Simulation summary

r2SCAN gives Ni2CoSi in P4/mmm a magnitude of the Co quadrupole coupling constant of 40.0 MHz, a max. NQR freq. (Co) of 8.57 MHz, a principal EFG component V_zz at the Si site of 0.53 ×10²¹ V/m² and a Si quadrupolar asymmetry parameter η_Q of 0.00.
r2SCAN+U predicts that double perovskite Y2CoMnO6 has a mean Y Bader volume of 11.9 Å^3, a mean Co Bader volume of 8.5 Å^3, a mean Mn Bader volume of 6.6 Å^3 and a mean O Bader volume of 11.8 Å^3.
r2SCAN gives Ca3Be2TiSi2As6O20 in P-3c1 a d_NN(Be–O) of 1.56 Å, a d_NN(Si–O) of 1.57 Å, a d_NN(As–O) of 1.76 Å, a d_NN(Ti–O) of 1.96 Å and a d_NN(Ca–O) of 2.42 Å.
r2SCAN predicts that Li3Pt2In3 in R3m has a d_NN(Li–In) of 2.67 Å, a d_NN(Pt–In) of 2.74 Å and a first-neighbor distance r(Li–Li) of 2.76 Å.
r2SCAN gives La2Ti4O11 in C2/c, No. 15 an electron density-of-states effective mass of 9.2 mₑ, a N_c at 300 K of 7e+20 per cm³, an energy separation to the next conduction band of 0.00 eV, an effective mass of holes of 4.6 mₑ, a density-of-states mass m_d* for holes of 7.5 mₑ and a N_v at 300 K of 5.2e+20 per cm³.
r2SCAN predicts that SrZnIrO5 in C2/c, No. 15 has a calculated minimum direct energy gap of 0.57 eV and a calculated band gap including spin-orbit coupling of 0.27 eV.
r2SCAN predicts that Zr7Ir3 in P63mc, No. 186 has a density of states at the Fermi energy including spin-orbit interaction of 0.83 per eV per atom and a cohesive energy with SOC of 6.49 eV per atom.
r2SCAN predicts that BaMgSn3 in I-4m2, No. 119 has a small-sphere absorption in water over the 400–700 nm range of 12 μm²/μm³ and a small-sphere absorption in water over the 700–1350 nm range of 4.1 μm²/μm³.
r2SCAN predicts that Ag4AuZn10 in C2/m, No. 12 has a mean Ag Bader volume of 18.7 Å^3, a mean Au Bader volume of 21.9 Å^3 and a mean Zn Bader volume of 14.6 Å^3.
r2SCAN predicts that CuRuF5 in Imm2 has a relative change in magnetic moment per unit volumetric strain, (dM/M)/(dV/V) of 0.01 and a bulk modulus of 61.8 GPa.
r2SCAN gives YAgHfS4 in Imma, No. 74 a mean Ag Bader volume of 23.1 Å^3, a mean Y Bader volume of 14.3 Å^3, a mean Hf Bader volume of 12.4 Å^3 and a mean S Bader volume of 28.6 Å^3.
r2SCAN+U predicts that Cu2UO2(AsO4)2 in C2/m has a mean Bader charge on copper atoms of 1.32 e, a mean Bader charge on uranium atoms of 3.13 e, a mean Bader charge on arsenic atoms of 2.88 e and a mean Bader charge on oxygen atoms of -1.15 e.
r2SCAN predicts that La4CoAg2 in C2/m, No. 12 has a bulk modulus K of 34 GPa.
r2SCAN predicts that SrAu2InAl in P4/nmm has an Al 3p orbital occupancy per atom of 2.5 and an occupied Al 3p band centre relative to E_F of -3.10 eV.
r2SCAN predicts that RhZnIn2 in P63/mmc, No. 194 has a shear elastic modulus of 45.3 GPa, a Young's modulus (Y) of 120 GPa, a Poisson's ratio ν of 0.32, a theoretical density of 9.04 g cm⁻³, a bulk modulus of 114 GPa and a universal anisotropy index (5G_V/G_R + K_V/K_R − 6) of 0.35.
r2SCAN predicts that SrGaAl3 in I4mm has an Im ε_inter at ħω = 3 eV of 20 and an Im ε_inter at ħω = 5 eV of 4.1.
r2SCAN predicts that LaRh6Ga12 in R-3m has a small-sphere absorption in water over the 400–700 nm range of 14 μm²/μm³ and a small-sphere absorption in water over the 700–1350 nm range of 5.6 μm²/μm³.
r2SCAN+rVV10 predicts that Ba6As3IBr2 in C2/m, No. 12 has an average volume per atom of 39.2 Å^3/atom.
r2SCAN gives Gd2NpN4 in Pbam, No. 55 an E_f of -1.66 eV per atom.
r2SCAN+rVV10 gives SrLaAgSe3 in Pnma, No. 62 a principal EFG component V_zz at the Ag site of -2.35 ×10²¹ V/m², an Ag quadrupolar asymmetry parameter η_Q of 0.86, a principal EFG component V_zz at the Sr site of -2.07 ×10²¹ V/m², a Sr quadrupolar asymmetry parameter η_Q of 0.15, a magnitude of the Sr quadrupole coupling constant of 15.3 MHz and a max. NQR freq. (Sr) of 2.54 MHz.
r2SCAN+U gives Ba4CuRe2O12 in C2/m, No. 12 an energy above hull (E_hull) of 0.0 meV atom⁻¹, a theoretical density of 7.43 g cm⁻³ and a SOC-corrected formation energy of -2.490 eV per atom.
r2SCAN+rVV10 shifted to the HSE06 gap gives RbMgBr3 in P63/mmc, No. 194 a photon energy hν at the 1 per micron onset of direct absorption of 5.57 eV, a calculated absorption onset relative to the band gap of 0.34 eV, a photon energy hν at the 10 per micron onset of direct absorption of 6.35 eV, a direct absorption coefficient at 589 nm of 0.00 per μm and an ideal solar conversion efficiency of a 0.5 micron thick PV cell without phonon-assisted absorption of 0.0 %.
r2SCAN+rVV10 predicts that Cs3Rb(SeO3)2 in P-3m1, No. 164 has a principal EFG component V_zz at the Rb site of -1.16 ×10²¹ V/m², a Rb quadrupolar asymmetry parameter η_Q of 0.00, a magnitude of the Rb quadrupole coupling constant of 3.76 MHz, a max. NQR freq. (Rb) of 1.88 MHz, a principal EFG component V_zz at the Se site of -32.2 ×10²¹ V/m² and a Se quadrupolar asymmetry parameter η_Q of 0.00.
r2SCAN predicts that Sc2PtZn2 in Cmmm has a mean Sc Bader volume of 11.1 Å^3, a mean Pt Bader volume of 27.3 Å^3 and a mean Zn Bader volume of 18.0 Å^3.
r2SCAN predicts that Ba5Al5Sb in P-6m2, No. 187 has a principal EFG component V_zz at the Sb site of -1.47 ×10²¹ V/m², a Sb quadrupolar asymmetry parameter η_Q of 0.00, a magnitude of the Sb quadrupole coupling constant of 19.2 MHz and a max. NQR freq. (Sb) of 5.77 MHz.
r2SCAN predicts that NaSrMnH6 in F-43m, No. 216 has a d_NN(Mn–H) of 1.65 Å, a d_NN(Na–H) of 2.62 Å and a d_NN(Sr–H) of 2.62 Å.
r2SCAN+U gives Cs2V2O5 in C2/m, No. 12 a net spin moment of 0.00 Bohr magnetons per atom.
HSE06 predicts that Sr2Mo2O5N in Pmmm has a size of the largest magnetic moment inside any molybdenum atomic sphere of 0.80 μB.
r2SCAN gives NaCu4As2 in R-3m a 450 nm reflectance of 42 %, a 550 nm reflectance of 43 %, a 633 nm reflectance of 37 % and a 650 nm reflectance of 38 %.
r2SCAN predicts that Cs3GdSb2O6 in P-3m1 has a principal EFG component V_zz at the Gd site of 2.44 ×10²¹ V/m², a Gd quadrupolar asymmetry parameter η_Q of 0.00, a magnitude of the Gd quadrupole coupling constant of 74.9 MHz, a max. NQR freq. (Gd) of 37.5 MHz, a principal EFG component V_zz at the Sb site of -29.0 ×10²¹ V/m² and a Sb quadrupolar asymmetry parameter η_Q of 0.00.
r2SCAN+rVV10 predicts that La4AuAsSe2 in P2/m, No. 10 has an elastic stiffness C46 of 14.6 GPa.
r2SCAN predicts that Zr2GaBi3 in P-4m2 has an Im ε_inter at ħω = 0.5 eV of 35, an Im ε_inter at ħω = 0.75 eV of 26, an Im ε_inter at ħω = 1 eV of 26, an Im ε_inter at ħω = 1.25 eV of 17, an Im ε_inter at ħω = 1.5 eV of 20 and an Im ε_inter at ħω = 2 eV of 20.